Calculated properties

Formula & Method & Remark & Result \\
\hline
single Cu adatom on the W(110) surface whose outermost layer is one-quarter Bi & transition-state theory on r²SCAN+rVV10 & not checked against measurements; the adatom is metastable, as it's lower once it enters or rearranges the surface; the added element's arrangement is assumed & rate per path of hopping in the easiest direction (25 °C) 0.018 s⁻¹; rate per path of hopping in the easiest direction (100 °C) 15 s⁻¹; rate per path of hopping in the easiest direction (250 °C) 32000 s⁻¹; rate per path of hopping in the easiest direction (400 °C) 2.3e+06 s⁻¹ \\
single Ru atom adsorbed on a pseudomorphic Co single layer on Ru(0001) & transition-state theory on RPBE with PBEsol's prefactor & not checked against measurements; the adatom is metastable, as it's lower once it enters or rearranges the surface; it's partly embedded in the top layer; the program warned about an electronic state; functionals disagree on its spin; the added element's arrangement is assumed; only a scale, as the barrier is under 3 kT & rate per path of hopping in the easiest direction (250 °C) 5.5e+11 s⁻¹; rate per path of hopping in the easiest direction (400 °C) 9.3e+11 s⁻¹ \\
a single Pt adatom on Al(111) & transition-state theory on RPBE with r²SCAN+rVV10's prefactor & the same calculation in r2SCAN+rVV10 missed its lab check on barriers & rate per path of hopping in the easiest direction (25 °C) 4.7e+10 s⁻¹; rate per path of hopping in the easiest direction (100 °C) 1e+11 s⁻¹ \\
a single Ir adatom on Cu(111) under 1.5% of biaxial compression & transition-state theory on PBEsol with r²SCAN+rVV10's prefactor & not checked against measurements & rate per path of hopping in the easiest direction (25 °C) 4.5e+10 s⁻¹; rate per path of hopping in the easiest direction (100 °C) 9.7e+10 s⁻¹ \\
copper adatom on rhodium (111) & transition-state theory on PBEsol & the same calculation in r2SCAN+rVV10 missed its lab check on barriers & rate per path of hopping in the easiest direction (25 °C) 1.8e+10 s⁻¹; rate per path of hopping in the easiest direction (100 °C) 4.6e+10 s⁻¹ \\
platinum adatom on tantalum (110) & transition-state theory on RPBE with r²SCAN+rVV10's prefactor & the same calculation in r2SCAN+rVV10 missed its lab check on barriers & rate per path of hopping in the easiest direction (25 °C) 52 s⁻¹; rate per path of hopping in the easiest direction (100 °C) 6200 s⁻¹; rate per path of hopping in the easiest direction (250 °C) 1.4e+06 s⁻¹; rate per path of hopping in the easiest direction (400 °C) 2.9e+07 s⁻¹ \\
single Co adatom on the Mo(110) surface whose outermost layer is one-quarter Si & transition-state theory on RPBE with r²SCAN+rVV10's prefactor & not checked against measurements; functionals disagree on its spin; the added element's arrangement is assumed & rate per path of hopping in the easiest direction (25 °C) 26 s⁻¹; rate per path of hopping in the easiest direction (100 °C) 4800 s⁻¹; rate per path of hopping in the easiest direction (250 °C) 1.8e+06 s⁻¹; rate per path of hopping in the easiest direction (400 °C) 5e+07 s⁻¹ \\
a single Ag adatom on Ag(100) & transition-state theory on RPBE with r²SCAN+rVV10's prefactor & the same calculation in r2SCAN+rVV10 missed its lab check on barriers & rate per path of hopping in the easiest direction (25 °C) 470000 s⁻¹; rate per path of hopping in the easiest direction (100 °C) 1.1e+07 s⁻¹; rate per path of hopping in the easiest direction (250 °C) 3.7e+08 s⁻¹; rate per path of hopping in the easiest direction (400 °C) 2.6e+09 s⁻¹ \\
single Ge atom adsorbed on the bare Ta-terminated θ-TaN(0001) surface & transition-state theory on r²SCAN+rVV10 with rev-vdW-DF2's prefactor & this method missed its lab check on barriers; the program warned about an electronic state; the slab's magnetism may be an artefact & rate per path of hopping in the easiest direction (25 °C) 3e+07 s⁻¹; rate per path of hopping in the easiest direction (100 °C) 3e+08 s⁻¹; rate per path of hopping in the easiest direction (250 °C) 4.2e+09 s⁻¹; rate per path of hopping in the easiest direction (400 °C) 1.8e+10 s⁻¹ \\
a single C adatom on bare TiN(111), ending in Ti & transition-state theory on RPBE with rev-vdW-DF2's prefactor & the same calculation in r2SCAN+rVV10 missed its lab check on barriers; the program warned about an electronic state; the slab's magnetism may be an artefact & rate per path of hopping in the easiest direction (25 °C) 0.0035 s⁻¹; rate per path of hopping in the easiest direction (100 °C) 4.6 s⁻¹; rate per path of hopping in the easiest direction (250 °C) 17000 s⁻¹; rate per path of hopping in the easiest direction (400 °C) 1.6e+06 s⁻¹ \\
single copper adatom on the (0001) surface of cobalt with quarter-monolayer nitrogen coverage & transition-state theory on RPBE & not checked against measurements; the added element's arrangement is assumed; only a scale, as the barrier is under 3 kT & rate per path of hopping in the easiest direction (250 °C) 2.5e+11 s⁻¹; rate per path of hopping in the easiest direction (400 °C) 4.5e+11 s⁻¹ \\
single rhodium adatom on a bare GaAs(110) surface & transition-state theory on HSE06//r²SCAN+rVV10 with r²SCAN+rVV10's prefactor & the same calculation in r2SCAN+rVV10 missed its lab check on barriers; it lies within the top layers, so is no ordinary adatom & rate per path of hopping in the easiest direction (25 °C) 0.16 s⁻¹; rate per path of hopping in the easiest direction (100 °C) 68 s⁻¹; rate per path of hopping in the easiest direction (250 °C) 69000 s⁻¹; rate per path of hopping in the easiest direction (400 °C) 3.2e+06 s⁻¹ \\